Task: estimate the r²SCAN result for Sr4Sn2MoO10 (P21/c).
Answer: volume per atom 13.7 Å3/atom

Q: What does HSE06 give for Mg4InPTe4 (Imm2)?
A: The formation enthalpy is -0.86 eV per atom.

Task: estimate the band alignment in G0W0 (on r2SCAN's bands) result for the (0001) surface of Ra2P2S6 (P-3m1).
Answer: E_vac − E_VBM at the G0W0 level 6.58 eV and depth of the G0W0 quasiparticle conduction band edge below the vacuum level 2.96 eV

Task: estimate the r²SCAN result for Al₃₅CmN₃₆ (P3m1).
Answer: formation enthalpy -1.59 eV per atom

Task: estimate the r2SCAN+rVV10 result for CaI₂ (P3̄m1).
Answer: elastic shear modulus 8 GPa and Young's modulus 20 GPa

Task: estimate the HSEsol result for ZrZn₆Ba₆S₁₄ (I4/mcm).
Answer: formation enthalpy -1.69 eV per atom

Task: estimate the HSE06 result for Ga₃MgOS₄Cl (P3̄m1).
Answer: theoretical electronic band gap 2.32 eV

Q: What does r2SCAN+rVV10 give for the (21-31) surface of Cd2SiO4 (R-3) (remark: perhaps lowered by a distortion)?
A: The γ_surf is 1.08 J m⁻².

When CaO2 (I4/mmm) is measured, the density is 3.23 g/cm³.
Q: What does r²SCAN give for CaO₂ (Immm) (spin polarisation off)?
A: The density is 3.14 g cm⁻³ and the energy of cohesion is 4.73 eV per atom.

Q: What does HSE06 give for Na3LaO3 (R-3)?
A: The theoretical min. direct gap is 4.46 eV and the theoretical E_gap with SO coupling is 4.30 eV.

Q: What does r2SCAN+rVV10 give for HfP₂O₇ (P2₁/c)?
A: The theoretical min. direct gap is 6.02 eV.

Task: estimate the r²SCAN result for Ta2MoSi (P42/n).
Answer: volume per atom 16.3 Å3/atom